According to r2SCAN meta-GGA, the Mnᵢ defect in Si (lowest-energy configuration for each charge state) has a relaxation volume (charge +1, Fermi level at the valence band top) of 5.7 Å³, a relaxation volume (charge +1, Fermi level at the conduction band bottom) of 2.8 Å³, a slope of the formation energy with tensile biaxial strain in the (001) plane (charge +1, Fermi level at the valence band top) of -43 meV/%, a slope of the formation energy with tensile strain under uniaxial stress along [110] (charge +1, Fermi level at the valence band top, minimum over orientations) of -22 meV/% and a slope of the formation energy with tensile strain under uniaxial stress along [110] (charge +1, Fermi level at the valence band top, maximum over orientations) of -19 meV/%. According to harmonic transition-state theory on r2SCAN+rVV10//rev-vdW-DF2, the reaction N(CH3)2* + N2H4* → HN(CH3)2* + NH2NH* on N/Ti-terminated TiN(100) (remark: the same calculation in rev-vdW-DF2 missed its lab check on barriers; a lower minimum than the products' lies just after the saddle) has a log10 of the backward rate constant in s⁻¹ (300 °C, per site at unit coverages) of 10.9. According to ωB97X-D3(BJ), gaseous Zn(NH2)⁻ (singlet, anion of: amidozinc) has a Hirshfeld charge on the Zn atom of -0.48 e and a Hirshfeld charge on the amido ligand of -0.52 e. At the rev-vdW-DF2 level, atomic O adsorbed on Mo(111) (remark: this method missed its lab check) shows a formation energy (against H2O(g) and H2(g)) of -1.33 eV. At the BEEF-vdW on rev-vdW-DF2 geometries level, an ordered monolayer of the silanetriol C12H12O3Si (O-H* + R-Si(OH)3 → O-Si(OH)2R* + H2O, R = biphenyl-4-yl) on α-quartz SiO₂(0001) with a surface concentration of geminal silanols of 9.7 × 10¹⁴ cm⁻² (2-molecule cell, 3.25 molecules/nm²) (remark: this kind of calculation missed its lab check; such changes were mostly too negative; the silanes aren't cross-linked) shows a change in work function on coating (the step in the vacuum level, with no band bending) of -1.02 eV. According to ωB97M-V//ωB97X-D3(BJ), the dissociation of SnH(NH₂) into Sn(NH₂) and H in the gas phase (remark: not checked against measurements) has a bond dissociation energy at 0 K of 2.70 eV. At the r2SCAN meta-GGA level, the P_Hf defect in monoclinic HfO₂ (P2₁/c, #14) (total magnetic moment 0 μB for q = +1 and 1 μB for q = 0, metastable configuration at q = +1) (remark: one charge is never the lowest (negative U)) shows a mass-weighted displacement ΔQ between the charge states (+1/0) of 6.46 amu^½ Å and a largest displacement of an atom between the charge states (+1/0) of 0.78 Å. According to rev-vdW-DF2, the SiH₂F₂ adsorbate on Ir(211) (remark: some starts fell apart, so it may be short-lived) has a longest F-Si bond length within the adsorbate of 1.61 Å and a Si-H bond length within the adsorbate of 1.48 Å. According to r2SCAN ΔSCF on r2SCAN+rVV10 geometries, a Cl atom (bonded to Hf, and to Ga of the surface) of intact adsorbed HfCl4 on clean amorphous InGaZnO₄ surface (adsorbed at a surface density of 0.86 × 10¹⁴ per cm²) (remark: not checked against measurements; one small patch, and a learned potential made the glass) has a core-level Cl 2p3/2 binding-energy shift (relative to Cl bonded to Hf in gaseous HfCl4) of -1.39 eV, an initial-state part of the Cl 2p3/2 shift (relative to Cl bonded to Hf in gaseous HfCl4) of -0.11 eV and a final-state (screening) part of the Cl 2p3/2 shift (relative to Cl bonded to Hf in gaseous HfCl4) of -1.28 eV. According to r2SCAN+rVV10, the 180° domain wall on the (213̄0) plane in wurtzite Al₀.₉₁₇B₀.₀₈₃N (IDB*, kink density 1 per 2.5 cells, wall displacement via kink migration, single random-alloy realization, 216 sites) has a lattice constant a (of a single domain) of 3.061 Å and a lattice constant c (of a single domain) of 4.910 Å. According to ωB97M-V/SMD//B3LYP-D4 with no outer waters, the [Si(C₆H₄NO₂)(OH)₃] species in an aqueous medium (trigonal bipyramidal, singlet, ligand bound by 1 carboxyl O and 1 ring N; ligand, in any protonation state: picolinate) has a Wiberg bond order from Si to the ligand's carboxyl O of 0.55, a Wiberg bond order from Si to the ligand's ring N of 0.37, a lowest Wiberg bond order from Si to hydroxide of 0.66 and a highest Wiberg bond order from Si to hydroxide of 0.72. According to ωB97M-V/SMD//B3LYP-D4, Sn–O bond cleavage in Sn(OH)₃-OSn(OH)₃ (a cluster model of SnO₂) by aqueous NH₂OH attacking through its O atom (plus 3 explicit H2O, etchant conc. 1 M, route beginning with attachment of the incoming group to the metal) (remark: this method missed its lab check; includes the metal's uptake of water; the metal may hold too few waters; forms with a further bridge, which can be much lower, were left out) has a Gibbs energy of the reactant complex relative to the separated reactants (25 °C) of -85.7 kJ/mol, a Gibbs energy of the first transition state relative to the separated reactants (Sn-O forms, 25 °C) of -52.4 kJ/mol, a Gibbs energy of the first intermediate relative to the separated reactants (with the bond whole and a new group other than water on the metal, 25 °C) of -64.7 kJ/mol, a Gibbs energy of the second transition state relative to the separated reactants (2 H transfers, 25 °C) of -63.0 kJ/mol, a Gibbs energy of the second intermediate relative to the separated reactants (with the bond whole and a new group other than water on the metal, 25 °C) of -98.3 kJ/mol and a Gibbs energy of the third transition state relative to the separated reactants (2 H transfers, 25 °C) of -45.3 kJ/mol. According to RPBE//r2SCAN+rVV10, the etch step (*N)3Si(OH) + H2O(g) → (*N)2Si(OH)2 + *NH (H2O breaking the Si-N back bond, with a neighbouring group of the surface as the proton's relay) on Si₃N₄ (amorphous, surface NH₂: 4.3 nm⁻², surface NH: 4.3 nm⁻²) (attack on the 1.75 Å bond of the Si with pre-reaction bonds to O (1.65 Å) and N (1.74, 1.75, 1.77 Å), in a cell of 1.16 nm²) (remark: r2SCAN+rVV10 missed its lab check on barriers; its edge-sharing tetrahedra may be unusually reactive; one patch of a glass that a learned potential made; one site of one small amorphous model; the surface is metastable, as it has a lower form) has an activation barrier (from the adsorbed state) of 2.36 eV, a transition-state energy (relative to the separated reactants) of 2.20 eV and a reverse barrier of 2.18 eV. According to r2SCAN+rVV10, the reaction [C5H14NSi]* + HfCl4 → Cl* + [C5H14NSi]HfCl3* at a full inhibitor layer of (dimethylamino)trimethylsilane (bound by SiMe3(NMe2) → SiC5H14N* + ½ H2; 0.9 per nm²) on clean NiSi(010) (Pnma setting, b the shortest axis) (simulation cell cross-section 1.13 nm²) (remark: not checked against measurements; the slab has a lower form) has a transition-state energy (relative to the separated reactants) of 0.79 eV, an activation barrier (from the adsorbed state) of 2.54 eV and a reaction energy (from the separated reactants to the adsorbed products) of 0.31 eV. At the DFT (PBEsol) level, polar orthorhombic (Pca21) ZrO2 with Bi on 6.25% of the cation sites and compensating vacancies on 1.56% of the O sites (stress-free, one quasi-random Zr30Bi2O63 cell) (remark: not checked against measurements) shows a Hill bulk modulus of 192 GPa and a Hill shear modulus of 93 GPa. According to scalar-relativistic PBE0, a single gas-phase pair of neutral Ti and Cd atoms (lowest-energy state found, zero impact parameter, as a function of c.m. collision energy) (remark: not checked against measurements) has a distance of closest approach (at 1000 eV) of 0.602 Å and a distance of closest approach (at 3000 eV) of 0.4152 Å. According to ωB97M-V//ωB97X-D3(BJ), the gas-phase dissociation InHEt2⁺ → InEt2 + H⁺ (remark: not checked against measurements) has a dissociation energy at 0 K of 8.69 eV. At the HSE06 hybrid DFT level, tetragonal (P42/nmc) Hf0.5Zr0.5O2 with Sn on 6.25% of the cation sites (stress-free, one quasi-random Hf15Zr15Sn2O64 cell) (remark: not checked against measurements; the tetragonal cell is distorted, and is tetragonal only on average) shows a shortest edge of the pseudocubic cell of 5.079 Å, a middle edge of the pseudocubic cell of 5.087 Å and a longest edge of the pseudocubic cell of 5.230 Å. According to DFT (PBEsol), N in an interstitial site at the commensurate RuAl(110)/3C-SiC(111) interface with Si termination on the SiC side (one impurity atom per 1.64 nm², near-coincidence match of 13:20 surface cells, in-plane rotation 16.1°, misfit accommodated by straining SiC 0.8% and -1.3%) (remark: not checked against measurements; an idealized interface, with no sites tried inside the SiC) has a segregation energy from an interstitial site in bulk RuAl (negative if bound) (most stable site) of -1.25 eV. According to HSE06 on r2SCAN+rVV10 geometries, a slab model of the tetragonal Hf₀.₅Zr₀.₅O₂ (001) surface (P42/nmc, free-standing, 6 cation layers) (indexed with a = 3.6 Å, b = 3.6 Å, c = 5.2 Å, alternating Hf/Zr layers, no adsorbates) (remark: not checked against measurements; the k-mesh can miss a band edge) has an ionisation energy (mean of both faces) of 8.34 eV, an electron affinity (mean of both faces) of 3.15 eV and a calculated band gap (counting any surface states) of 5.2 eV. At the LAK on r2SCAN geometries level, an In atom (bonded to 5 O at 2.08 to 2.27 Å) in amorphous In-Ga-O with In:Ga = 2:1 (sample 1, generated by quenching, no defect introduced) (remark: such values missed their lab check, which had only other elements; a learned potential made the glass) shows a quadrupole coupling C_Q of ¹¹⁵In of 194 MHz. At the ωB97X-D3(BJ) level, gaseous GaCl2(NEt2)⁺ (doublet, cation of: dichloro(diethylamido)gallium) shows a Hirshfeld charge on the Ga atom of 0.57 e, a Hirshfeld charge on each Cl atom of -0.10 e, a Hirshfeld charge on the diethylamido ligand of 0.64 e, a Hirshfeld spin population on the Ga atom of 0.03, a Hirshfeld spin population on each Cl atom of 0.01 and a Hirshfeld spin population on the diethylamido ligand of 0.95. At the rev-vdW-DF2//r2SCAN+rVV10 level, the reaction Hf(NEtMe)4 → C12H31HfN4* + H* (by C-H scission; Hf(NEtMe)4 = tetrakis(ethylmethylamido)hafnium) at a full inhibitor layer of ethanol (bound by EtOH → C2H5O* + ½ H2; 6.7 per nm²), less one molecule per cell, on clean W(110) surface (simulation cell cross-section 1.48 nm²) (remark: not checked against measurements; the reference layer relaxed to a lower form) shows a transition-state energy (relative to the separated reactants) of 1.24 eV, an activation barrier (from the adsorbed state) of 1.96 eV, a shift of the transition-state energy by the inhibitor (inhibited less uninhibited surface, each at its best site) of 4.07 eV and a reaction energy (from the separated reactants to the adsorbed products) of 0.39 eV. At the CCSD(T) with measured sublimation enthalpies level, the reaction Rh(CH2CHCHCH2)Cp(g) + 9/2 N2H4(g) → Rh(s) + 9 HCN(g) + 10 H2(g) shows a reaction enthalpy at 298 K of 5.11 eV.